{"formula": "Al₄Cu₃PtLa₂", "sg": "C222", "case": "Hg_Al center (site 2 of 3), 1 of 12 replaced", "xc": "r²SCAN", "cell parameter a [angstrom]": 5.999, "lattice parameter b [angstrom]": 6.190, "length of lattice vector c [angstrom]": 10.28, "average distance from the impurity site to the 4 nearest atoms [angstrom]": 2.648, "per-atom volume change ΔV/V_0 [%]": 1.142}
{"formula": "NiTi₂", "sg": "Fd-3m", "case": "Mn_Ti center (6-fold site), 1 of 16 replaced", "xc": "GGA-PBEsol", "cell parameter a [angstrom]": 11.07, "average distance from the impurity site to the 6 nearest atoms [angstrom]": 2.382, "per-atom volume change ΔV/V_0 [%]": -2.043}
{"formula": "CuIrTi₆", "sg": "Pm-3", "xc": "r²SCAN", "cell parameter a [angstrom]": 4.992, "density ρ [g/cm^3]": 7.246, "average nearest-neighbor distance [angstrom]": 2.569, "avg. distance from Cu to its 12 NNs [angstrom]": 2.791}
{"formula": "MnGaGe", "sg": "P4/nmm", "case": "Al substituting for Ge, 1 in 8", "xc": "r²SCAN", "remark": "doubtful: the cells may be in different spin or electronic states, so their differences needn't come from the stated change", "cell parameter a [angstrom]": 3.906, "length of lattice vector c [angstrom]": 5.920, "average distance from the impurity site to the 9 nearest atoms [angstrom]": 2.634, "per-atom volume change ΔV/V_0 [%]": -5.957}
{"formula": "ZrAg₂Cs₂S₃Se", "sg": "P1", "case": "Bi_S center (site 1 of 3), 1 of 12 replaced", "xc": "HSE06", "cell parameter a [angstrom]": 6.274, "lattice parameter b [angstrom]": 6.284, "length of lattice vector c [angstrom]": 7.836, "average distance from the impurity site to the 3 nearest atoms [angstrom]": 2.870, "per-atom volume change ΔV/V_0 [%]": 2.013}
{"formula": "Ag₆SrF₈", "sg": "R-3", "case": "O_F center (7-fold site), 1 of 24 replaced", "xc": "r²SCAN", "cell parameter a [angstrom]": 9.426, "length of lattice vector c [angstrom]": 9.062, "average distance from the impurity site to the 7 nearest atoms [angstrom]": 2.511, "per-atom volume change ΔV/V_0 [%]": -0.845}
{"formula": "ordered Ga₀.₄Al₀.₆", "sg": "R-3m", "xc": "r²SCAN", "cell parameter a [angstrom]": 2.892, "length of lattice vector c [angstrom]": 33.92}
{"formula": "NiPtZr₂Ge₄", "sg": "Pm", "xc": "GGA-PBEsol", "cell parameter a [angstrom]": 5.626, "lattice parameter b [angstrom]": 3.797, "length of lattice vector c [angstrom]": 6.371, "density ρ [g/cm^3]": 8.868, "average nearest-neighbor distance [angstrom]": 2.501, "avg. distance from Pt to its 6 NNs [angstrom]": 2.527}
{"formula": "YHfSb", "sg": "P4/nmm", "xc": "r²SCAN", "cell parameter a [angstrom]": 4.286, "length of lattice vector c [angstrom]": 8.175, "density ρ [g/cm^3]": 8.607, "average nearest-neighbor distance [angstrom]": 3.059, "minimum interatomic distance [angstrom]": 3.030}
{"formula": "W₄Ta", "sg": "I4/m", "xc": "r²SCAN", "cell parameter a [angstrom]": 7.139, "length of lattice vector c [angstrom]": 3.187}
{"formula": "IrMgGe", "sg": "P-62m", "xc": "r²SCAN", "cell parameter a [angstrom]": 6.584, "length of lattice vector c [angstrom]": 3.809}
{"formula": "Li2TaBiO6", "sg": "R3", "case": "W substituting for Ta, 1 in 4", "xc": "r²SCAN", "cell parameter a [angstrom]": 5.223, "length of lattice vector c [angstrom]": 14.05, "average distance from the impurity site to the 6 nearest atoms [angstrom]": 1.927, "per-atom volume change ΔV/V_0 [%]": 0.730}